First-principles data

- LaIrIn4 [Cmcm, No. 63], (100) face, terminated by LaIrIn4 over LaIrIn4: r²SCAN tensile surface stress averaged over directions 1.5 N/m
- wurtzite zinc selenide [P6_3mc, No. 186], (11-20) face, terminated by ZnSe over ZnSe: r²SCAN tensile surface stress averaged over directions 0.2 N/m
- Cu7Ge [Fm-3m, No. 225], (110) face, terminated by a half-occupied layer of Cu over Cu3Ge: r²SCAN tensile surface stress averaged over directions 1.8 N/m
- BaTeSe3 [Pnma], (011) surface, ending in Se over Ba: r2SCAN+rVV10 tensile surface stress averaged over directions 0.0 N/m
- Ba3ZrS5 [I4/mcm, No. 140], (110) face, terminated by a half-occupied layer of Ba2S2 over BaS2: r2SCAN+rVV10 tensile surface stress averaged over directions -0.1 N/m
- Zn2TeSe [Cm], (010) surface, ending in Zn2TeSe over Zn2TeSe: r2SCAN+rVV10 tensile surface stress averaged over directions 0.3 N/m
- L10 NiCu [P4/mmm, No. 123], (100) face, terminated by a half-occupied layer of Ni over Cu: r²SCAN tensile surface stress averaged over directions 2.1 N/m
- Zr2Fe3Si [P6_3/mmc, No. 194], (10-12) face, terminated by Zr over 2 Fe, Zr and Fe: r²SCAN tensile surface stress averaged over directions 1.6 N/m
- Sc7P3 [P6_3mc, No. 186], (10-10) face, terminated by Sc over 2 Sc: r²SCAN tensile surface stress averaged over directions -0.1 N/m
- ScAuAl4Ge2 [R-3m, No. 166], (10-11) face, terminated by a half-occupied layer of Sc over Al: r²SCAN tensile surface stress averaged over directions 0.9 N/m
- LaZn2InAl [I-4m2, No. 119], (112) face, terminated by Zn over LaInAl: r²SCAN tensile surface stress averaged over directions 0.9 N/m
- BaAu2GeSe4 [I222, No. 23], (001) face, terminated by AuSe2 over BaGe: r2SCAN+rVV10 tensile surface stress averaged over directions 1.0 N/m
- Y6PtSe5 [C2/m, No. 12], (010) face, terminated by Se over Se and 2 Y: r²SCAN tensile surface stress averaged over directions 0.0 N/m
- MnF5 [Pnma, No. 62], (021) face, terminated by a half-occupied layer of F over F, 2 F, Mn, 2 F, a half-occupied layer of F and F: r2SCAN+rVV10 (remark: The electron affinity lies outside the usual range, so it may be wrong) tensile surface stress averaged over directions 0.2 N/m
- Tm2Mo2C3 [C2/m, No. 12], (20-1) face, terminated by a half-occupied layer of C over Tm: r²SCAN tensile surface stress averaged over directions -1.1 N/m
- Ti2BN [Cmcm, No. 63], (001) face, terminated by Ti2BN over Ti2BN: r²SCAN tensile surface stress averaged over directions 2.2 N/m
- SrAg2Ge2 [I4/mmm, No. 139], (112) face, terminated by Ge over SrAg2: r²SCAN tensile surface stress averaged over directions 0.4 N/m
- FeCoGe4 [Cmmm, No. 65], (110) face, terminated by a half-occupied layer of Co over Ge: r²SCAN tensile surface stress averaged over directions 0.1 N/m
- Ca3Bi2O [Cmcm, No. 63], (010) face, terminated by Ca over Bi: r2SCAN+rVV10 tensile surface stress averaged over directions 0.2 N/m
- Fe6CoSi [P4/mmm], (101) surface, ending in half a plane of Fe over 2 Fe and CoSi: r²SCAN tensile surface stress averaged over directions 1.5 N/m
- Sc6Ga2O [Fm-3m, No. 225], (111) face, terminated by a half-occupied layer of O over Sc3Ga: r²SCAN tensile surface stress averaged over directions 0.1 N/m
- La2Pd4GaSi3 [P-4m2, No. 115], (112) face, terminated by PdSi over La2Pd2GaSi: r²SCAN tensile surface stress averaged over directions 0.9 N/m
- BaGe7P12 [R-3, No. 148], (02-21) face, terminated by a half-occupied layer of Ge over P: r²SCAN tensile surface stress averaged over directions 0.7 N/m
- Sr3Sc2O6 [I4/mmm], (001) surface, ending in O over Sr: r²SCAN tensile surface stress averaged over directions 1.4 N/m
- BaAuScTe3 [P2_1/m, No. 11], (10-1) face, terminated by Ba over Te: r2SCAN+rVV10 tensile surface stress averaged over directions -0.4 N/m
- CaV3O8 [C2/m, No. 12], (101) face, terminated by O over O and 2 O: r2SCAN+U tensile surface stress averaged over directions 1.9 N/m
- Sc4SiSe3 [I4/mmm, No. 139], (101) face, terminated by a half-occupied layer of ScSe over ScSe and ScSi: r²SCAN tensile surface stress averaged over directions 1.1 N/m
- Sr5In3 [I4/mcm, No. 140], (101) face, terminated by a half-occupied layer of Sr over Sr and In: r²SCAN tensile surface stress averaged over directions 0.4 N/m
- C3H12Li2N6O7S [C2/c], (001) surface, ending in half a plane of H over half a plane of H, HON, H, N, Li, H2O, C3O3N2S, H2O, Li, N, H, HON and 2 H: r2SCAN+rVV10 tensile surface stress averaged over directions -0.1 N/m
- ordered Sn0.5Ge0.5Te [Pnma, No. 62], (100) face, terminated by a half-occupied layer of Te over Ge, Sn, a half-occupied layer of Te, 2 Te, Sn, Ge, Ge, Sn, 2 Te and 2 Te: r2SCAN+rVV10 tensile surface stress averaged over directions 0.4 N/m
- NiAuBi2 [P-3m1, No. 164], (10-11) face, terminated by a half-occupied layer of Ni over Bi: r²SCAN tensile surface stress averaged over directions 0.2 N/m
- Ba3ScTe5 [P6_3/mcm, No. 193], (10-10) face, terminated by Ba over Te: r2SCAN+rVV10 tensile surface stress averaged over directions 0.1 N/m